Computed values

PET-MAD-S 1.6+D3(BJ) (machine-learned potential) run on Cd3 S5 Te1 Zn3 [P3m1], aluminum-on-zinc substitution (Al_Zn) (site 1 of 3), 1 of 9 replaced finished: substitution energy = 0.28 eV